Calculated properties

Crystal, Space group, Case, Method, Remark, Result, lab value
Zn₂SiO₄ phase II, -, -, HSE06, -, E_f -2.2 eV atom⁻¹, Zn2SiO4 (R-3): formation enthalpy = -1636.7 kJ/mol (298 K)
Cu₂PbO₃, Cmmm, -, r2SCAN, -, average volume per atom 14 Å3/atom, -
Ag₂NaPoF, P4/mmm, -, PET-MAD-S 1.6 (machine-learned potential), doubtful: the cell and its end members may not have kept one structure, mixing enthalpy with respect to Pm3̄m Na₃PoF and Pm3̄m Ag₃PoF -30.81 meV/atom, -
SnLa₃O, Pm3̄m, "+1.6% equibiaxial strain in (001), other strain components zero", WC, -, calculated E_gap 0.0 eV, -
Sr2PbGe3Sb3As, Cm, -, r2SCAN, -, average volume per atom 30 Å3/atom, -
In₂Ir₃CoZr₂, C222, +3% equibiaxial strain in (010), LDA, -, net magnetic moment μ 0.1 μ_B/atom, -
BaGe₂O₃, Imma, -, DSH, -, calculated lowest direct bandgap 3.022 eV, -
AuK₂Cs₃Sb₂, R3̄m, -, PBEsol, -, elastic stiffness coefficient c33 40.81 GPa; elastic stiffness coefficient c44 5.44 GPa; Hill-averaged Poisson ratio 0.277; longitudinal wave velocity of the polycrystalline aggregate 2.406 km s⁻¹; polycrystalline transverse sound velocity 1.336 km s⁻¹; elastic Debye temperature θD 129.9 K, -
AlMoNbTi, P4mm, strained +1.8% in shear between [001] and [110], r2SCAN, -, frequency of the lowest Γ-point optical mode (negative values denote imaginary frequencies) 156.3 cm^-1, -
InAg₅F₈, C2/m, -, M06-SX, -, calculated E_gap 2.5 eV, -
LiRb₅O₆, Imm2, -, vdW-DF2, doubtful, harmonic average of the effective mass of holes over crystal directions 4.549 m_0, -
Rh₃Y₂Ge, R3̄m, -, MACE-MPA-0 (machine-learned potential), -, E_f -0.9 eV atom⁻¹, -
PtY₂Si, Amm2, -, r2SCAN, -, intrinsic resistivity at 300 K 53 μΩ-cm, -
TaSb2, P4/nmm, -, HSE06, -, density of electronic states g(E) within roughly 0.2 eV on either side of the Fermi level 0.466 states/eV per atom, -
Zr2S3Te, P3m1, on the lattice of Sn2S3Te, rVV10, -, frequency of the lowest Γ-point optical mode (negative values denote imaginary frequencies) 19.90 cm^-1, -
Nb8AsP7, Cmm2, +0.8% biaxial strain in the (010) plane, r2SCAN, -, longest center-to-vertex distance in the P coordination polyhedron 2.574 Å; lattice strain Δd/d0 of the (010) planes -0.642 %, -